First-principles data

| Compound | Symmetry | Method | Energy width ΔE of the transparent range above the lowest plasmon resonance [eV] | Width of the photon-energy interval showing hyperbolic behaviour [eV] | Chroma C* | Lightness L* | a* | CIE b* |
|---|---|---|---|---|---|---|---|---|
| lithium magnesium antimonide (Li₂MgSb) | Fm3̄m | r2SCAN meta-GGA | 0.00 | 0.00 | 17 | 66 | 3 | -17 |
| Li-Au-Ga compound Li₂AuGa | F4̄3m | r2SCAN meta-GGA | 0.00 | 0.00 | 9 | 95 | -3 | 9 |
| bismuth zinc fluoride (BiZnF₆) | R3̄ | r²SCAN+rVV10 | 0.62 | 0.15 | 35 | 47 | 13 | 33 |
| thorium nitride (ThN₆) | P6₃/m | r2SCAN meta-GGA | 0.27 | 0.00 | 20 | 72 | -7 | 19 |